hydroxylated m-HfO2(001) at a bridging OH coverage of 7.6 nm⁻², surface Hf atom (bonded to 6 O, and to F of the adsorbate; 1.1 Å below the adsorbate-free surface's top heavy atom) beside reacted ClF3 (split into ClF2 (on Hf and O) and F (on Hf)), at a coverage of 0.95/nm² by HSE06 ΔSCF on r²SCAN+rVV10 geometries (remark: its lab check passed, but had no case like this; its calibration, in a metal, may not carry over; other products may be lower; less sure for a transition metal in a compound) → EB(Hf 4f7/2) (adsorbate-free surface E_vac = 0, calibrated to one experimental line) 22.10 eV